PBE gives A15 Mo3Os [Pm-3n, No. 223] a net magnetic moment μ of 0.00 μ_B/atom.
PBE gives Ta5WOs3Cu [R3m, No. 160] a ρ_calc of 17.64 g cm⁻³, an E_compound − E_competing phases of 72 meV atom⁻¹, a cohesive energy of 7.99 eV atom⁻¹ and a density of states at the Fermi level of 0.57 per eV per atom.
PBE gives thiospinel CuV2S4 a highest magnetic moment on any atom of 1.14 Bohr magnetons, a saturation magnetization of 0.00 T, a magnitude of the spin polarisation of the Fermi-level density of states of 0.0 % and an E(lowest non-FM order) − E(FM) of -19 meV per magnetic atom.
r²SCAN gives TiFeNi2 [P63/mmc, No. 194] a net magnetic moment μ of 0.48 μ_B/atom.
HSE06 predicts that Li2LaCuAs2 [P3m1] has a calculated band gap of 0.48 eV.
r²SCAN predicts that lanthanum hafnium oxynitride [Ima2, No. 46] has a cell volume per atom of 13.9 A^3/atom.
r2SCAN+U+rVV10 predicts that epsilon-iron oxyhydroxide has a heat of formation of -1.49 eV atom⁻¹. Measurements on FeO(OH) (α, goethite, Pnma) find a formation enthalpy of -133.6 kcal/mol.
r²SCAN gives Rb2LiAlF6 [Fm-3m] a bulk modulus of 51 GPa, a shear modulus μ of 18 GPa and a Young's modulus of 49 GPa.
HSE06 predicts that yttrium fluoride [P63/mmc, No. 194] has a calculated band gap of 7.15 eV.
r2SCAN+rVV10 predicts that Au2TcI6 [R-3, No. 148] has a ρ_calc of 7.05 g cm⁻³, an E_compound − E_competing phases of 42 meV atom⁻¹ and a cohesive energy of 2.65 eV atom⁻¹.
r2SCAN+rVV10 predicts that TiSn2O4 [P42/mbc, No. 135] has a net magnetic moment μ of 0.00 μ_B/atom.
HSE06 predicts that KNaSO4 [P3m1, No. 156] has a calculated band gap of 6.91 eV.